Within r2SCAN+rVV10, C$_{20}$H$_{18}$Br$_{4}$Cl$_{2}$I$_{2}$N$_{2}$O$_{2}$ (P$\bar{1}$) is found to have a nearest neighbours (H–I) of 2.87 Å.
Li3AlAs2 (Ibam) was studied in DFT (r2SCAN), where its hole mass (along c) equals 0.39 m_e, its hole mass (along a) equals 0.49 m_e and its hole mass (along b) equals 1.1 m_e.
Within r2SCAN+rVV10 shifted to the HSE06 gap, the lithium thallium gallium selenide Li$_{2}$TlGaSe$_{4}$ (I$\bar{4}$) is found to have a calculated onset above band gap of 0.03 eV, an onset of direct absorption at 10 per μm of 2.75 eV, a direct absorption at 589 nm of 0.00 per μm and an efficiency of an ideal solar cell 0.5 μm thick by direct absorption of 17.5 %.
Within DFT (r2SCAN), the lithium molybdenum oxide Li$_{2}$MoO$_{4}$ (R$\bar{3}$) is found to have a hole mass (in the ab plane) of 28 m_e and a hole mass (along c) of 6.1 m_e.
the Fe-Ni-Zn compound FeNi$_{9}$Zn$_{2}$ (P4/mmm) was studied in DFT (r2SCAN) (remark: metallic, and in good metals electrons carry most of the heat), where its bulk over shear modulus equals 2.28, its longitudinal sound speed equals 5.88 km/s, its transverse sound speed equals 3.09 km/s, its mean sound speed equals 3.46 km/s, its Debye temperature equals 464 K and its minimum lattice thermal conductivity equals 1.4 W/(m K).
La3ScS6 (P21/m) was studied in r2SCAN+rVV10, where its electron mass (along b) equals 0.58 m_e, its electron mass (at 5° from [101]) equals 0.79 m_e and its electron mass (at 2° from [10−1]) equals 1.6 m_e.
Within DFT (r2SCAN), CsGa$_{2}$P$_{5}$O$_{16}$ (Pc) is found to have a mean electron mass of 0.53 electron masses.
MgTa4Ir5 (P4/mmm) was studied in DFT (r2SCAN), where its plasma frequency equals 6.27 eV, its rms Fermi velocity equals 5.48 ×10⁵ m/s, its resistivity times mean free path equals 7.96 ×10⁻¹⁶ Ω m², its lowest plasma frequency equals 5.73 eV, its highest plasma frequency equals 6.53 eV and its resistivity times mean free path along best axis equals 7.01 ×10⁻¹⁶ Ω m².
Cm$_{2}$SiAt$_{2}$ (P$\bar{3}$m1) was studied in r2SCAN+rVV10, where its field gradient Vzz (Si) equals -0.38 ×10²¹ V/m², its field gradient's asymmetry (Si) equals 0.00, its field gradient Vzz (At) equals 9.17 ×10²¹ V/m² and its field gradient's asymmetry (At) equals 0.00.
the cesium thallium cobalt fluoride Cs$_{3}$TlCo$_{2}$F$_{8}$ (P$\bar{3}$m1) was studied in r2SCAN+U, where its energy of formation equals -2.5 eV per atom.
NaLiGeSe$_{3}$ (Cmcm) was studied in r2SCAN+rVV10, where its energy above hull equals 53 meV/atom, its cohesive energy equals 3.33 eV/atom and its density equals 4.04 g/cm³.
Within DFT (r2SCAN), Sc5ZrPt4 (P4/mmm) is found to have a field gradient Vzz (Zr) of 5.50 ×10²¹ V/m², a field gradient's asymmetry (Zr) of 0.00, a quadrupole coupling size (Zr) of 23.4 MHz and a highest NQR line (Zr) of 7.03 MHz.